DFT-r2SCAN predicts that Ti5Ni2Ge (space group I4/mcm) has a minimum Ni–Ni interatomic distance of 2.34 Å, a shortest Ti–Ni distance of 2.41 Å and a shortest Ti–Ge distance of 2.63 Å. DFT-r2SCAN predicts that triclinic gadolinium disilicate has a shortest Si–O distance of 1.59 Å and a shortest Gd–O distance of 2.22 Å. r2SCAN+rVV10 gives CsP (space group P212121) a minimum P–P interatomic distance of 2.24 Å and a shortest Cs–P distance of 3.42 Å. DFT-r2SCAN predicts that Li3HoEr2Se6 (space group C2/m) has a shortest Er–Se distance of 2.83 Å, a shortest Li–Se distance of 2.83 Å and a shortest Ho–Se distance of 2.84 Å.